First-principles data

At the MGGAC level, the (110) surface of Sc5PtAu4 [P4/mmm] (9.4-Å-thick slab) shows a vacuum work function of 3.75 eV.

According to HSE12, the (010) surface of InAl4As3Sb2 [Cm] (8.4 Å film) has a conduction band minimum below the vacuum level of 3.88 eV.